PBE run on Mg4S2SeTe (P3m1, trigonal), biaxially strained by -4.5% in the (0001) plane, cell otherwise fixed finished: lowest zone-center optical phonon frequency (negative if imaginary) = 26.25 cm^-1